optB88-vdW run on ScAgCuIn (F-43m) finished: electronic DOS in a window of about ±0.4 eV centered on the Fermi energy = 0.395 states/eV per atom
PET-OMat-S (machine-learned potential) run on Ca2Pd3Ag (#166), neutral Ag-on-Pd antisite (AgPd), supercell size: 24 atoms, reference: pure elements finished: E_form = 0.55 eV